DFT-r2SCAN run on beta-MoB (space group Cmcm) finished: r2SCAN square-wire resistivity ρ (w = 8 nm, T = 300 K) = 17.8 μΩ cm